DFT results

Calculations on the step along [011] on the Al-terminated (100) surface of ruthenium aluminide (RuAl) (No. 221) (unreconstructed, one layer high, from the vicinal (3 -1 1) surface with terraces 6.3 Å wide, second lowest-energy edge termination in PBEsol at midway chemical potentials, whose least coordinated atom is Al with 4 neighbours, with 1 more Al atom per period than the crystal and its terraces would have) with r²SCAN+rVV10 on rescaled PBEsol geometries (remark: this method missed its lab check) yield an E_step per period (μ halfway between the pure-element limits) of 2088 meV, a step formation energy β per unit length (chemical potentials halfway between the elemental limits) of 495.4 meV/Å, a step energy per repeat unit under Ru-rich conditions (Δμ_Ru = 0 relative to elemental Ru) of 2789 meV and a step energy per repeat unit under Al-rich conditions (Δμ_Al = 0 relative to elemental Al) of 1388 meV.
Calculations on the [001]-oriented step edge on the (110) face of nickel monoaluminide (NiAl) (No. 221) (unreconstructed single-layer step, vicinal (210) surface, terrace width 6.1 Å, second most stable edge termination in PBEsol at mid-range chemical potentials, lowest-coordinated atom Ni (CN 8), deficit of 0.5 Al atoms per period relative to bulk and terraces) with GGA-PBEsol (remark: the same calculation in r2SCAN+rVV10 missed its lab check) yield an E_step per period (μ halfway between the pure-element limits) of 927 meV, a step formation energy β per unit length (chemical potentials halfway between the elemental limits) of 323.8 meV/Å, a step energy per repeat unit under Ni-rich conditions (Δμ_Ni = 0 relative to elemental Ni) of 587 meV and a step energy per repeat unit under Al-rich conditions (Δμ_Al = 0 relative to elemental Al) of 1267 meV.
Calculations on the B step (close-packed, with a triangular microfacet) on the (111) surface of Cu (Fm-3m) (unreconstructed, one layer high, from the vicinal (775) surface with terraces 13.8 Å wide) with RPBE on rescaled PBEsol geometries (remark: the same calculation in r2SCAN+rVV10 missed its lab check) yield an E_step per period along the step of 217 meV and a step line energy of 83.4 meV/Å.
With LDA on rescaled PBEsol geometries, we obtain for the [3-31]-oriented step edge on the (110) face of molybdenum disilicide (MoSi2) (C11b structure, unreconstructed, one layer high, from the vicinal (2 1 -3) surface with terraces 3.4 Å wide) (remark: the same calculation in r2SCAN+rVV10 missed its lab check) an E_step per period along the step of 1378 meV and a step line energy of 176.9 meV/Å.
Calculations on the densely packed, square-faceted A step on the (111) facet of nickel disilicide (NiSi2) (fluorite structure, unreconstructed, Si-Ni-Si trilayer-terminated terraces, single-layer step, vicinal (113) surface, terrace width 5.5 Å, most stable edge termination in PBEsol at mid-range chemical potentials, lowest-coordinated atom 5-fold Si, stoichiometric) with LDA on rescaled PBEsol geometries (remark: the same calculation in r2SCAN+rVV10 missed its lab check) yield an E_step per period along the step of 699 meV and a step line energy of 184.2 meV/Å.
With LDA on rescaled PBEsol geometries, we obtain for the step along [-12-10] on the (10-10) surface of Ru (P63/mmc) (unreconstructed, terrace ending in a close pair of planes, one layer high, from the vicinal (40-41) surface with terraces 16.9 Å wide, second lowest-energy edge termination in PBEsol, whose least coordinated atom is Ru with 6 neighbours) (remark: the same calculation in r2SCAN+rVV10 missed its lab check) an E_step per period along the step of 807 meV and a step line energy of 301.6 meV/Å.
With LDA on rescaled PBEsol geometries, we obtain for the B step edge (close-packed, triangular microfacet) on the (111) face of aluminum (Al) (No. 225) (unreconstructed, monatomic step, from vicinal (775), terrace width 15.6 Å) (remark: the same calculation in r2SCAN+rVV10 missed its lab check) an E_step per period along the step of 254 meV and a step line energy of 90.0 meV/Å.
With RPBE on rescaled PBEsol geometries, we obtain for the B step edge (close-packed, triangular microfacet) on the (111) face of scandium trialuminide (Al3Sc) (L12 structure, unreconstructed, one layer high, from the vicinal (332) surface with terraces 13.3 Å wide, second lowest-energy edge termination in PBEsol at midway chemical potentials, whose least coordinated atom is Sc with 7 neighbours, with 0.33 more Sc atoms per period than the crystal and its terraces would have) (remark: the same calculation in r2SCAN+rVV10 missed its lab check) an E_step per period (μ halfway between the pure-element limits) of 518 meV, a step formation energy β per unit length (chemical potentials halfway between the elemental limits) of 88.5 meV/Å, a step energy per repeat unit under Al-rich conditions (Δμ_Al = 0 relative to elemental Al) of 807 meV and a step energy per repeat unit under Sc-rich conditions (Δμ_Sc = 0 relative to elemental Sc) of 228 meV.
Calculations on the open step along [11-2] on the (111) surface of Rh (Fm-3m) (unreconstructed, one layer high, from the vicinal (465) surface with terraces 13.3 Å wide) with r²SCAN+rVV10 on rescaled PBEsol geometries (remark: this method missed its lab check; run without spin, though a magnetic state lies lower) yield an E_step per period along the step of 1062 meV and a step line energy of 228.4 meV/Å.
With RPBE on rescaled PBEsol geometries, we obtain for the densely packed, square-faceted A step on the (111) facet of cobalt disilicide (CoSi2) (structure: fluorite (C1), reconstruction: none, terrace termination: full Si-Co-Si layer, step height: one layer, vicinal surface: (223), terrace width: 15.2 Å, edge termination: third lowest in PBEsol energy at mid-range μ, least coordinated atom: Co (CN 4), Si deficiency relative to bulk and terraces: 1 per period) (remark: the same calculation in r2SCAN+rVV10 missed its lab check) an E_step per period (μ halfway between the pure-element limits) of 1157 meV, a step formation energy β per unit length (chemical potentials halfway between the elemental limits) of 303.8 meV/Å, a step energy per repeat unit under Co-rich conditions (Δμ_Co = 0 relative to elemental Co) of 839 meV and a step energy per repeat unit under Si-rich conditions (Δμ_Si = 0 relative to elemental Si) of 1475 meV.
Calculations on the [1-11]-oriented step edge on the (110) face of molybdenum (Mo) (No. 229) (unreconstructed, monatomic step, from vicinal (4 3 -1), terrace width 8.9 Å) with LDA on rescaled PBEsol geometries (remark: the same calculation in r2SCAN+rVV10 missed its lab check) yield an E_step per period along the step of 453 meV and a step line energy of 168.0 meV/Å.
With GGA-PBEsol, we obtain for the [1-11]-oriented step edge on the (110) face of tungsten disilicide (WSi2) (C11b structure, unreconstructed, one layer high, from the vicinal (2 1 -1) surface with terraces 5.9 Å wide, second lowest-energy edge termination in PBEsol at midway chemical potentials, whose least coordinated atom is Si with 5 neighbours, with 1 more Si atom per period than the crystal and its terraces would have) (remark: the same calculation in r2SCAN+rVV10 missed its lab check) an E_step per period (μ halfway between the pure-element limits) of 517 meV, a step formation energy β per unit length (chemical potentials halfway between the elemental limits) of 114.5 meV/Å, a step energy per repeat unit under W-rich conditions (Δμ_W = 0 relative to elemental W) of 853 meV and a step energy per repeat unit under Si-rich conditions (Δμ_Si = 0 relative to elemental Si) of 182 meV.